Calculated properties

Formula & Symmetry & Case & Functional & Remark & E_form [eV] \\
\hline
InAg3La3 & P-1 & neutral boron interstitial (B_{i}), pure-element reservoirs, 28-atom supercell & DFT (r2SCAN) & - & 0.5 \\
Au2NpSi2 & I4/mmm & neutral vacancy on the silicon sublattice (VSi), pure-element reservoirs, 25-atom supercell & DFT-PBEsol & - & 1.1 \\
Y2RhCoC & P4/mmm & neutral Rh-on-Co antisite, 30-atom cell, from the pure elements & DFT (r2SCAN) & - & -0.4 \\
Cu3SiTe4 & I-42m & neutral vacancy on the tellurium sublattice (VTe), pure-element reservoirs, 32-atom supercell & mBEEF & doubtful: it includes the strain energy of another functional's geometry & 2.0 \\
SnPbZn2Rb4 & Amm2 & neutral vacancy on the rubidium sublattice (VRb) (site 1 of 2), pure-element reservoirs, 32-atom supercell & MACE-MPA-0 (machine-learned potential) & - & 0.5 \\
Al2AuAgO4 & P-6m2 & neutral silver-on-aluminum antisite (AgAl), pure-element reservoirs, 32-atom supercell & optB88-vdW & doubtful: it includes the strain energy of another functional's geometry & 9.5 \\
V2Mg2O7 & C2/m & neutral vacancy on the oxygen sublattice (v_{O}) (4-fold site), pure-element reservoirs, 33-atom supercell & DFT-PBEsol & - & 4.5 \\
AuIrV6 & Pm-3 & neutral iridium-on-gold antisite (Ir_{Au}), pure-element reservoirs, 32-atom supercell & PET-OMat-S (machine-learned potential) & - & -1.9 \\
Pt14FeTa & P4/mmm & neutral carbon interstitial (C_{i}), pure-element reservoirs, 32-atom supercell & vdW-DF2 & doubtful: it includes the strain energy of another functional's geometry & 3.6 \\
Y2AgGa9 & P4/mmm & neutral Ga vacancy (site 1 of 4), 24-atom cell, from the pure elements & hybrid DFT (HSE06) & doubtful: it includes the strain energy of another functional's geometry & 0.3 \\
Pd7InSb2As2 & C2/m & neutral Pd vacancy (6-fold site), 48-atom cell, from the pure elements & PET-MAD-S 1.6 (machine-learned potential) & - & 1.4 \\
BrCl & Cmcm & neutral Cl-on-Br antisite, 32-atom cell, Br-rich & PET-OMat-S+D3(BJ) (machine-learned potential) & - & 1.1 \\